First-principles data

An Al-for-Sn substitution in Au3SnP7 (P21/m) (on 1 of 4 sublattice sites) was studied in r²SCAN, where its substitution energy equals -0.98 eV.
Within r²SCAN, a Co-for-Ca substitution in cubic CaF2 (on 1 of 8 sublattice sites) (remark: doubtful: it includes the strain energy of another functional's geometry) is found to have a substitution energy of 6.52 eV.